First-principles data

Task: estimate the GGA-PBEsol result for rutile-type chromium dioxide (+1.5% uniaxial strain along [001], other dimensions held).
Answer: mean distance to the nearest neighbour 1.890 Å, shortest distance from O to its first shell of neighbours 1.890 Å and longest distance from O to its first shell of neighbours 1.907 Å

Q: What does GGA-PBEsol give for cubic YGe₂TaO₆ (Fm3̄m, cubic) (on the lattice of TiGe2TaO6)?
A: The mean distance to the nearest neighbour is 2.076 Å and the mean distance from the Y site to its 6 nearest neighbours is 2.028 Å.

Task: estimate the GGA-PBE result for 2H-CuInO2 (P63/mmc) (+1.2% shear strain between [11-20] and [0001]).
Answer: mean distance to the nearest neighbour 1.937 Å, shortest distance from In to its first shell of neighbours 2.212 Å and longest distance from In to its first shell of neighbours 2.214 Å

Task: estimate the GGA-PBE result for Al3Ga3As4Bi2 (Cm) (on the lattice of Al3Ga3As4Sb2).
Answer: mean distance to the nearest neighbour 2.503 Å and mean distance from the Bi site to its 4 nearest neighbours 2.708 Å

Q: What does GGA-PBE give for pyrophanite (MnTiO3) (R-3) (+2.25% shear strain between [1-100] and [11-20])?
A: The mean distance to the nearest neighbour is 1.930 Å, the shortest distance from Ti to its first shell of neighbours is 1.887 Å and the longest distance from Ti to its first shell of neighbours is 2.128 Å.

Q: What does r²SCAN give for hexagonal Au₅Ba (P6/mmm, hexagonal) (+4.5% uniaxial strain along [1-100], other dimensions held)?
A: The mean distance to the nearest neighbour is 2.938 Å, the shortest distance from Au to its first shell of neighbours is 2.842 Å and the longest distance from Au to its first shell of neighbours is 3.012 Å.

Q: What does GGA-PBEsol give for cubic scandia (Ia3̄, cubic) (on the lattice of Lu2O3) (remark: doubtful)?
A: The mean distance to the nearest neighbour is 2.160 Å.

Q: What does GGA-PBEsol give for orthorhombic Ni₃Pt₃Fe₂ (Pmm2, orthorhombic) (+2.4% biaxial strain in the (001) plane, other dimensions held)?
A: The mean distance to the nearest neighbour is 2.521 Å, the shortest distance from Pt to its first shell of neighbours is 2.482 Å and the longest distance from Pt to its first shell of neighbours is 2.758 Å.

Task: estimate the DFT-LDA result for AgGaOSe (R3m) (on the lattice of AgGaOS).
Answer: mean distance to the nearest neighbour 2.278 Å and mean distance from the Se site to its 6 nearest neighbours 2.560 Å

Task: estimate the GGA-PBE result for MAX-phase GaV₂N (+2% uniaxial strain along [0001], other dimensions held).
Answer: mean distance to the nearest neighbour 2.193 Å, shortest distance from N to its first shell of neighbours 2.009 Å and longest distance from N to its first shell of neighbours 2.009 Å

Q: What does GGA-PBEsol give for monoclinic InSc₆YN₈ (C2/m, monoclinic) (+3% biaxial strain in the (001) plane, other dimensions held)?
A: The mean distance to the nearest neighbour is 2.257 Å, the shortest distance from Y to its first shell of neighbours is 2.306 Å and the longest distance from Y to its first shell of neighbours is 2.404 Å.

Q: What does PBE+D3(BJ) give for hexagonal AlBNAs (P6̄m2, hexagonal) (on the lattice of GaBNAs)?
A: The mean distance to the nearest neighbour is 1.902 Å and the mean distance from the Al site to its 3 nearest neighbours is 1.902 Å.

Task: estimate the GGA-PBE result for orthorhombic Hg₃CdSTe₃ (Pmm2, orthorhombic) (+2.25% uniaxial strain along [100], other dimensions held).
Answer: mean distance to the nearest neighbour 2.758 Å, shortest distance from Te to its first shell of neighbours 2.857 Å and longest distance from Te to its first shell of neighbours 2.915 Å

Q: What does PBE+D3(BJ) give for tetragonal magnesium zirconate (P4mm, tetragonal) (on the lattice of MgTiO3)?
A: The mean distance to the nearest neighbour is 1.978 Å and the mean distance from the Zr site to its 5 nearest neighbours is 1.980 Å.

Task: estimate the GGA-PBE result for rhombohedral Al₂YLaO₆ (R32, rhombohedral) (+0.75% biaxial strain in the (10-10) plane) (remark: doubtful: the cells may differ in a second way, such as a distortion that only some of them made, so their differences needn't come from the stated change).
Answer: mean distance to the nearest neighbour 2.004 Å, shortest distance from La to its first shell of neighbours 2.401 Å, longest distance from La to its first shell of neighbours 2.479 Å and strain normal to the (10-10) plane -0.526 %

Q: What does GGA-PBEsol give for tetragonal zinc fluoride (P4₂/mnm, tetragonal) (on the lattice of NiF2)?
A: The mean distance to the nearest neighbour is 1.978 Å and the mean distance from the Zn site to its 6 nearest neighbours is 1.994 Å.